{"compound": "Si(001)-(2×1):H surface with SB steps of the rebonded type, bare only at the reaction site", "system": "reaction SiH2Br2(g) → SiH2Br* + Br* (dissociative adsorption) at two neighbouring rebonded atoms at a step's foot (bare Si and bare Si), A = 4.73 nm² per surface cell", "method": "r2SCAN+rVV10", "remark": "not checked against measurements", "adsorption energy before reaction (negative if bound) [eV]": -0.39, "energy of the product relative to the separated reactants [eV]": -2.69}
{"compound": "titanium diffusion in the Ir lattice", "method": "r²SCAN", "remark": "this method missed its lab check", "E_m of the substitutional Ti–Ir vacancy pair [eV]": 2.86}
{"compound": "reaction Ni(acac)2(g) + 12 N2O(g) → Ni(s) + 6 CO2(g) + 4 CO(g) + 7 H2(g) + 12 N2(g)", "system": "acac: acetylacetonate", "method": "optB88-vdW//rev-vdW-DF2", "remark": "this method missed its lab check, putting depositions too far uphill", "ZPE-uncorrected reaction energy (electronic energies only) [eV]": -21.99, "ΔG_rxn (200 °C, each gas at 1 bar) [eV]": -34.90, "ΔG_rxn (300 °C, each gas at 1 bar) [eV]": -37.13, "ΔG_rxn (400 °C, each gas at 1 bar) [eV]": -39.40}
{"compound": "Q³ α-cristobalite SiO₂(101) surface (4.9 SiOH nm⁻²)", "system": "band of the symmetric Ga-C stretch of CH3 bonded to Ga (mixed with the Ga-O stretch of O bonded to Ga and Si; motion of the slab's own bonds; 2 modes per cell) at the reacting site after the step O-H* + GaMe3 → O-GaMe2* + CH4, in-plane cell area of 1.6 nm²", "method": "r2SCAN+rVV10", "remark": "such values missed their lab check in r2SCAN+rVV10; the product may have lower forms; less sure, as it couples to atoms that were held", "harmonic vibrational frequency of the band's lowest mode [cm^-1]": 539, "ω_harm (highest mode of the band) [cm^-1]": 563, "vibrational wavenumber (harmonic, probing field normal to the surface) [cm^-1]": 558, "IR frequency in the harmonic approximation, with the E-field along the surface [cm^-1]": 549}
{"compound": "wurtzite gallium nitride", "system": "manganese–vacancy defect pair (MnGa–VN), charge +3, spin 2, about Cs symmetry, nucleus: Mn with 3 N at 1.88 to 1.91 Å, part of the defect and with the most spin", "method": "HSE", "remark": "not checked against measurements", "⁵⁵Mn quadrupole coupling constant C_Q [MHz]": -108, "quadrupolar asymmetry parameter η_Q": 0.84}
{"compound": "the gas-phase abstraction Co(tmeda)Cl2 + NH2 → Co(CH3N(CH2)CH2CH2N(CH3)CH3)Cl2 + NH3", "system": "tmeda: tetramethylethylenediamine", "method": "transition-state theory with Eckart tunneling on ωB97M-V//ωB97X-D3(BJ)", "remark": "not checked against measurements", "log10 of the fraction of collisions leading to reaction at 100 °C (high-pressure limit)": -13.9, "log10 of the fraction of collisions leading to reaction at 200 °C (high-pressure limit)": -12.6, "log10 of the fraction of collisions leading to reaction at 300 °C (high-pressure limit)": -11.6, "log10 of the fraction of collisions leading to reaction at 400 °C (high-pressure limit)": -10.8}
{"compound": "rutile TiO2", "space_group": "P42/mnm", "system": "interstitial Mo", "method": "r²SCAN", "remark": "the spin is unsure; a lower state may be missing", "number of unpaired electrons in the +2 charge state": 2, "number of unpaired electrons in the +1 charge state": 1, "number of unpaired electrons in the 0 charge state": 0.0, "on-site magnetic moment of Mo in the +2 charge state, integrated over the PAW sphere [μ_B]": 1.43, "on-site magnetic moment of Mo in the +1 charge state, integrated over the PAW sphere [μ_B]": 0.87}
{"compound": "monoclinic hafnium oxide", "system": "barium–tantalum defect pair (BaHf–TaHf), lowest-energy structure taken separately for each charge", "method": "HSE", "remark": "the spin is unsure; the pair may not be bound; the supercell may bias an open shell's anisotropy; not checked against measurements", "lowest eigenvalue of the elastic dipole tensor in charge state -3, with the Fermi level at the VBM (positive for lattice expansion) [eV]": 19.4, "intermediate principal component of the defect elastic dipole in charge state -3, Fermi energy at the valence-band maximum, positive for a defect that expands the host [eV]": 26.6, "P_max(q = -3, E_F = E_VBM), largest eigenvalue of the elastic dipole tensor (positive = expansion) [eV]": 40.4}
{"compound": "bare Cu(111)", "system": "C atom (in a molecule with no bond to the surface; bonded to 2 H, N and C; one of 3 alike) of intact adsorbed NEt3, coverage 1.14 per nm²", "method": "r2SCAN+rVV10", "shortest C-H bond distance [Å]": 1.09, "longest C–H bond length [Å]": 1.14, "length of the C–N bond [Å]": 1.45, "C–C bond length [Å]": 1.51, "height along the surface normal, measured from the adsorbate-free slab's topmost heavy atom [Å]": 3.2}
{"compound": "non-crystalline In-Ga oxide of metal composition In:Ga = 2:1", "system": "O atom (bonded to 2 In and 1 Ga; to 3 In and 1 Ga without the defect; 3.94 Å from the defect) at interstitial H (charge -1; as a hydroxyl; nearest metals Ga at 2.5 Å, In at 2.7 Å, In at 2.8 Å, In at 3.0 Å and In at 3.1 Å)", "method": "r²SCAN", "remark": "such values missed their lab check; a learned potential made the glass; it may ionize in a larger cell; metals trap two of the electrons, and in HSE06 such forms are almost never as stable as charge +1; includes a lasting rearrangement of the glass", "nuclear quadrupole coupling constant C_Q of ¹⁷O [MHz]": 5.05, "η_Q": 0.24}
{"compound": "w-aluminum nitride", "system": "boron–calcium defect pair (BAl–CaAl), charge +1, spin 1, about C1 symmetry, nucleus: N with 3 Al at 1.88 to 1.95 Å and 1 Ca at 2.92 Å, with the most spin", "method": "HSE", "atomic p spin population ρ_p (PAW sphere) [electrons]": 0.520}
{"compound": "the reaction HCOOH* → HCOO* + H* on Ru(0001) precovered with 5.9 CH3 per nm²", "system": "1.02 nm² cell", "method": "rev-vdW-DF2", "remark": "not checked against measurements", "surface reaction energy ΔE, each adsorbate in its own cell [eV]": -1.31}